Computed values

* zinc blende silicon carbide, Fe_i center, charge state 0, 2 unpaired spins, defect concentration 1e20 cm⁻³: PBEsol (partly with r2SCAN force constants) + T-matrix and Boltzmann transport (remark: the same calculation in r2SCAN missed its lab check; leaves out scattering by the defect's spin or reorientation; from a small supercell, whose images affect the defect strongly; the force constants are rough) mean defect scattering rate of 2 THz phonons 0.53 ns⁻¹, mean defect scattering rate of 3 THz phonons 4.0 ns⁻¹, mean defect scattering rate of 4 THz phonons 26 ns⁻¹, mean defect scattering rate of 6 THz phonons 250 ns⁻¹, mean defect scattering rate of 8 THz phonons 130 ns⁻¹, mean defect scattering rate of 12 THz phonons 100 ns⁻¹
* cubic gallium phosphide, Zn_Ga center, defects of charge -1 at 1 × 10²⁰ cm⁻³, no scattering by free electrons or holes: PBEsol (partly with r2SCAN force constants) + T-matrix and Boltzmann transport (remark: the same calculation in r2SCAN missed its lab check on dopants that give free carriers; the defect's scattering is probably a little low) mean defect scattering rate of 0.5 THz phonons 0.0012 ns⁻¹, mean defect scattering rate of 1 THz phonons 0.020 ns⁻¹, mean defect scattering rate of 1.5 THz phonons 0.13 ns⁻¹, mean defect scattering rate of 2 THz phonons 0.85 ns⁻¹, mean defect scattering rate of 3 THz phonons 8.4 ns⁻¹